Computed values

DFT-r2SCAN gives ErTa7O19 (P-6c2) a volume of 12.3 Å³ per atom.